Calculated properties

Ba2Zn3Ga5 (space group Ibam) was studied in r²SCAN, where its mean atomic volume equals 22.0 Å³ per atom.